{"formula": "Bi2Ge3Te6", "sg": "R3m", "case": "holes", "xc": "HSE06 + SOC", "Seebeck coefficient at 300 K and a carrier concentration of 1e+19 cm⁻³ [uV/K]": 3, "Seebeck coefficient at 300 K and a carrier concentration of 1e+21 cm⁻³ [uV/K]": 6}
{"formula": "ThPSe", "sg": "P4/nmm", "case": "holes", "xc": "r2SCAN + SOC", "remark": "The undoped crystal's own electrons and holes change the coefficient by 10 μV/K or more up to 10²¹ per cm³ at 300 K, up to 10²¹ at 600 K and up to 10²¹ at 900 K, and the second set's often at heavier doping and lower temperature too. Those values hang on the overlap, and on giving electrons and holes the same relaxation time. r2SCAN can close a real gap", "Seebeck coefficient at 900 K and a carrier concentration of 1e+18 cm⁻³ [uV/K]": 3, "Seebeck coefficient at 900 K and a carrier concentration of 1e+19 cm⁻³ [uV/K]": 3, "Seebeck coefficient at 900 K and a carrier concentration of 1e+20 cm⁻³ [uV/K]": 3, "Seebeck coefficient at 900 K and a carrier concentration of 1e+21 cm⁻³ [uV/K]": 3}
{"formula": "spurrite Ca5Si2O8(CO3)", "case": "V_O, site 4e at 0.03 0.15 0.62", "xc": "DD-RSH-CAM", "remark": "further charges may be stable", "(0/2+) transition level above the valence band [eV]": 5.01, "(0/2+) transition level below the conduction band [eV]": 3.54}
{"formula": "La3Cu2Au", "sg": "P-3m1", "xc": "r2SCAN", "EFG Vzz (Au) [×10²¹ V/m²]": 1.11, "asymmetry parameter η of the Au EFG tensor": 0.00}
{"formula": "Hf2Fe3Ir", "sg": "R-3m", "xc": "r2SCAN", "EFG Vzz (Hf) [×10²¹ V/m²]": 1.57, "magnitude of e²qQ/h at the Hf site [MHz]": 128, "highest-frequency Hf NQR line [MHz]": 27.5}
{"formula": "PtCu6Au5", "sg": "Immm", "xc": "r2SCAN", "EFG Vzz (Pt) [×10²¹ V/m²]": 5.18, "asymmetry parameter η of the Pt EFG tensor": 0.27}
{"formula": "FeNiAu", "sg": "Imm2", "xc": "r2SCAN", "asymmetry parameter η of the Fe EFG tensor": 0.11, "asymmetry parameter η of the Ni EFG tensor": 0.11}
{"formula": "Ti2AgAu", "sg": "Pmma", "case": "197Au Mössbauer spectrum", "xc": "r2SCAN", "Au quadrupole splitting [mm/s]": -2.00, "EFG Vzz (Au) [×10²¹ V/m²]": -18.6, "asymmetry parameter η of the Au EFG tensor": 0.29}
{"formula": "BaAgBiSe3", "sg": "P2_1/m", "xc": "r2SCAN + SOC", "remark": "The undoped crystal's own electrons and holes change the coefficient by 10 μV/K or more up to 10¹⁸ per cm³ at 600 K and up to 10¹⁹ at 900 K, and the second set's often at heavier doping and lower temperature too. Those values, of which some even have their sign reversed, hang on the gap, and on giving electrons and holes the same relaxation time. r2SCAN usually makes a gap too narrow. HSE06 gives these bands a gap of 1.00 eV", "largest principal value of the undoped σ/τ tensor at 300 K [×10¹⁸ per Ω m s]": 4.4e-05, "σ/τ (no doping, second principal direction, T = 300 K) [×10¹⁸ per Ω m s]": 1.2e-05}
{"formula": "Ba3PbTe4", "sg": "Pmmm", "xc": "r2SCAN shifted to the HSE06 gap + SOC", "direct absorption coefficient at 589 nm [per μm]": 24, "ideal solar cell efficiency for a 0.5 μm thick absorber with direct absorption only [%]": 23.5}
{"formula": "Fe2Pt9Zn", "sg": "P4/mmm", "xc": "r2SCAN + SOC", "local orbital moment on Fe for spin quantisation along the c axis [μ_B]": 0.051, "orbital magnetic moment of iron with spins along the b axis [μ_B]": 0.060}
{"formula": "BaSn2O3", "sg": "C2", "xc": "r2SCAN", "root-mean-square displacement of Ba along one axis at 298 K [angstrom]": 0.118, "root-mean-square displacement of Sn along one axis at 298 K [angstrom]": 0.114, "root-mean-square displacement of O along one axis at 298 K [angstrom]": 0.133}
{"formula": "CoIr5Ga6", "sg": "Cmmm", "xc": "r2SCAN + SOC", "orbital magnetic moment of cobalt with spins along the b axis [μ_B]": 0.030}
{"formula": "Cr2VS4", "sg": "Cm", "xc": "r2SCAN", "root-mean-square displacement of Cr along one axis at 0 K [angstrom]": 0.042, "root-mean-square displacement of V along one axis at 0 K [angstrom]": 0.043, "root-mean-square displacement of S along one axis at 0 K [angstrom]": 0.047}
{"formula": "ErSb/GaN(000-1) Schottky contact", "xc": "r2SCAN", "areal energy density of the interface [J/m^2]": 0.59}
{"formula": "Sn3As2Te2S4", "sg": "R-3m", "case": "holes", "xc": "HSE06 + SOC", "maximum power factor divided by relaxation time at 300 K [×10¹⁰ W/(m K² s)]": 12, "maximum power factor divided by relaxation time at 600 K [×10¹⁰ W/(m K² s)]": 32, "maximum power factor divided by relaxation time at 900 K [×10¹⁰ W/(m K² s)]": 49}
{"formula": "Sr5P3", "sg": "C2/m", "xc": "r2SCAN+rVV10", "ΔE_hull [meV per atom]": 90}
{"formula": "BaAgNbS4", "sg": "P2_1/m", "xc": "r2SCAN + SOC", "intrinsic Seebeck coefficient along the direction of highest electrical conductivity at 900 K [uV/K]": 603, "S (undoped, second-best conducting axis, 900 K) [uV/K]": 394, "thermoelectric power of the undoped crystal along its least conducting principal axis at 900 K [uV/K]": -172}
{"formula": "CrRh6Ir", "sg": "P4/mmm", "xc": "r2SCAN + SOC", "local orbital moment on Cr for spin quantisation along the c axis [μ_B]": 0.012}
{"formula": "BaPd5As2", "sg": "Immm", "xc": "r2SCAN", "lowest volume plasmon energy Ep [eV]": 18.76, "spectral width of the indefinite-permittivity range [eV]": 0.00}
{"formula": "Cu2CdSnTe2S2", "sg": "Fmm2", "case": "N on Te's site", "xc": "HSE06", "(-/0) acceptor level above the valence band [eV]": 0.03, "(-/0) acceptor level below the conduction band [eV]": 0.53}
{"formula": "La5AuIn2", "sg": "Pbam", "case": "197Au Mössbauer spectrum", "xc": "r2SCAN", "Au quadrupole splitting [mm/s]": -1.25, "EFG Vzz (Au) [×10²¹ V/m²]": -10.9, "asymmetry parameter η of the Au EFG tensor": 0.74}
{"formula": "CaTi4O9", "sg": "P4/n", "case": "holes", "xc": "r2SCAN + SOC", "maximum power factor divided by relaxation time at 600 K [×10¹⁰ W/(m K² s)]": 24}
{"formula": "YRhIrGe2", "sg": "I-4m2", "case": "193Ir Mössbauer spectrum", "xc": "r2SCAN", "Ir quadrupole splitting [mm/s]": -0.53, "EFG Vzz (Ir) [×10²¹ V/m²]": -3.43, "asymmetry parameter η of the Ir EFG tensor": 0.00}